First-principles data

r2SCAN+rVV10 gives the band of the rock of CH3 bonded to Si (mixed with the antisymmetric Si-C stretch of CH3 bonded to Si; the 3rd highest in wavenumber of 3 such; 2 modes per cell) at the reacting site after the step SiMe3(NMe2) → SiMe3* + NMe2* on bare Au(111) surface (1.2 nm² cell) (remark: such values missed their lab check in r2SCAN+rVV10; the real surface's full reconstruction is left out; the product may have lower forms) a lowest harmonic frequency in the band of 666 cm-1 and a highest harmonic frequency in the band of 681 cm-1.

r2SCAN+rVV10 gives the band of the antisymmetric deformation of CH3 bonded to N (the lower in wavenumber of 2 such; 2 modes per cell) at the reacting site before the step NMe2* + H* → HNMe2 (earlier: HNMe2 dissociates at a bond to H) on bare Mo(110) (1.1 nm² cell) (remark: such values missed their lab check in r2SCAN+rVV10) a lowest harmonic frequency in the band of 1375 cm-1 and a highest harmonic frequency in the band of 1392 cm-1.

r2SCAN+rVV10 predicts that the band of the Si-O stretch of OH bonded to Si (mixed with the rock of CH3 bonded to C; motion of the slab's own bonds; the higher in wavenumber of 2 such; 2 modes per cell) at the reacting site after the step O-SiMe3* + ZnEt2 → O-ZnEt* + SiMe3Et (earlier: SiMe3(NMe2) binds at O-H and loses NMe2 as HNMe2) on α-cristobalite SiO2(101) with 4.9 single silanols per nm² (1.6 nm² cell) (remark: such values missed their lab check in r2SCAN+rVV10; the product may have lower forms) has a lowest harmonic frequency in the band of 938 cm-1 and a highest harmonic frequency in the band of 947 cm-1.

r2SCAN+rVV10 gives the band of the antisymmetric Si-C stretch of CH3 bonded to Si (mixed with the rock of CH3 bonded to Si; the higher in wavenumber of 2 such; 2 modes per cell) at the reacting site after the step SiMe3(NMe2) → SiMe3* + NMe2* on adsorbate-free GaN(10-10) (1.0 nm² cell) (remark: the product may have lower forms) a lowest harmonic frequency in the band of 686 cm-1 and a highest harmonic frequency in the band of 698 cm-1.

r2SCAN+rVV10 gives the band of the wag of NH2 bonded to Si (4 modes per cell) on NH2/H-terminated Si(100)-(2×1) (one of each per dimer, all NH2 on the same side of the dimer row) (1.2 nm² cell) a lowest harmonic frequency in the band of 528 cm-1 and a highest harmonic frequency in the band of 548 cm-1.

r2SCAN+rVV10 gives the band of the Si-N stretch of NH2 bonded to Si (2 modes per cell) at the reacting site after the step N-H* + Si(nPr)Cl3 → N-Si(nPr)Cl2* + HCl on β-Si3N4(0001) covered with NH2 (6.0 nm⁻²) and NH (6.0 nm⁻²) (1.5 nm² cell) (remark: such values missed their lab check in r2SCAN+rVV10; the product may have lower forms) a lowest harmonic frequency in the band of 838 cm-1, a highest harmonic frequency in the band of 853 cm-1, a harmonic vibrational wavenumber for light polarised along the surface normal of 852 cm-1 and a harmonic wavenumber for an electric field parallel to the surface of 840 cm-1.

r2SCAN+rVV10 gives the band of the antisymmetric Mo-O stretch of O bonded to Hf and Mo (2 modes per cell) at the reacting site before the step O-MoO2Cl* + H2O → O-MoO2(OH)* + HCl (earlier: MoO2Cl2 binds at O-H and loses Cl as HCl) on hydroxylated (-111)-oriented monoclinic HfO2 surface with 2.3 × 10¹⁴ terminal and 2.3 × 10¹⁴ bridging OH per cm² (1.3 nm² cell) (remark: such values missed their lab check in r2SCAN+rVV10) a lowest harmonic frequency in the band of 812 cm-1, a highest harmonic frequency in the band of 832 cm-1 and a harmonic vibrational wavenumber for light polarised along the surface normal of 829 cm-1.

r2SCAN+rVV10 gives the band of the bend of OH bonded to two Al (the higher in wavenumber of 2 such; 5 modes per cell) at the reacting site before the step O-H* + Ru(EtCp)2 → O-Ru(EtCp)* + EtCpH on hydroxylated α-Al2O3(0001), with 15.3 bridging OH per nm² (1.4 nm² cell) (remark: such values missed their lab check in r2SCAN+rVV10) a lowest harmonic frequency in the band of 901 cm-1 and a highest harmonic frequency in the band of 963 cm-1.

r2SCAN+rVV10 predicts that the band of the skeletal bend at CH bonded to two C and Ru (mixed with the skeletal bend at Ru bonded to five C and four Ta; bend of CH bonded to two C and Ru; the higher in wavenumber of 2 such; 2 modes per cell) at the reacting site after the step RuCp2 → Ru(C5H5)* + C5H5* on bare Ta(110) surface (1.2 nm² cell) (remark: such values missed their lab check in r2SCAN+rVV10; the product may have lower forms) has a lowest harmonic frequency in the band of 836 cm-1 and a highest harmonic frequency in the band of 841 cm-1.

r2SCAN+rVV10 predicts that the band of the antisymmetric C-H stretch of CH3 bonded to Si (6 modes per cell) at the reacting site after the step S-H* + SiMe3(NMe2) → S-SiMe3* + HNMe2 on SH/H-terminated Ge(100)-(2×1) (one of each per dimer, all SH on the same side of the dimer row) (1.3 nm² cell) (remark: the product may have lower forms) has a lowest harmonic frequency in the band of 3093 cm-1 and a highest harmonic frequency in the band of 3115 cm-1.